Simulation summary

hybrid DFT (HSE06) run on 4H-carborundum [P63mc, hexagonal], As_Si, most stable geometry for each charge state (remark: not checked against measurements) finished: relaxation volume ΔV_rel of the +1 charge state, Fermi energy at the valence band edge = 1.9 Å^3, defect relaxation volume in charge state +1 at EF = E_CBM = 2.2 Å^3, linear strain dependence of the formation energy under in-plane biaxial tension on (001), defect charge +1, Fermi level pinned at the valence band edge = -81 meV/%, first derivative of the defect formation energy with respect to tensile strain, [100] uniaxial stress, q = +1, Fermi level pinned at the top of the valence band = -32 meV/%
DFT (r2SCAN) run on hafnium dioxide [Pca21, orthorhombic], N_O, most stable geometry for each charge state (remark: not checked against measurements) finished: relaxation volume ΔV_rel of the -1 charge state, Fermi energy at the valence band edge = 2.8 Å^3, defect relaxation volume in charge state -1 at EF = E_CBM = 1.0 Å^3, linear strain dependence of the formation energy under in-plane biaxial tension on (001), defect charge -1, Fermi level pinned at the valence band edge = -33 meV/%, first derivative of the defect formation energy with respect to tensile strain, [100] uniaxial stress, q = -1, Fermi level pinned at the top of the valence band = 14 meV/%